Calculated properties

HSE06-D3(BJ) on r2SCAN+rVV10 geometries run on MoS₂/Al₂Se₃ heterobilayer with polar α-In₂Se₃-type Al₂Se₃, MoS₂ (2×2) rotated 30° on the six-coordinate face of the polar monolayer (√3×√3), the latter strained to match and polarized away from the interface (remark: not checked against measurements) finished: electrostatic potential difference (top vacuum minus bottom vacuum) = -2.063 V